Computed values

| formula | space group | theory | result |
|---|---|---|---|
| Ta4NbW5 | P4/mmm | r2SCAN | mean Bader effective charge Q_B of Ta 0.70 e; mean Bader effective charge Q_B of Nb 0.69 e; mean Bader effective charge Q_B of W -0.69 e |
| orthorhombic NpRb2F6 | Cmcm, no. 63 | r2SCAN shifted to the HSE06 gap | direct absorption onset at α = 1 μm⁻¹ 4.20 eV; calculated excess of the optical onset over the energy gap 0.24 eV; direct absorption onset at α = 10 μm⁻¹ 6.98 eV; α_dir(589 nm) 0.00 per μm; limiting efficiency of a 0.5-micrometre-thick solar cell based on the direct absorption spectrum 0.0 % |